Calculations on the gas-phase reaction ZnCl(OCH2CF3) → ZnCl + OCH2CF3 with ωB97M(2)//PBE0-D3(BJ) (remark: not checked against measurements) yield a BDE_298 of 369.6 kJ/mol.